Computed values

Task: estimate the r²SCAN+D3(BJ) result for monoclinic Mg2VO4 [C2/m].
Answer: mean atomic volume 11.2 Å³ per atom

Q: What does r²SCAN give for GeSiO4 [Cmmm]?
A: The mean atomic volume is 8.6 Å³ per atom.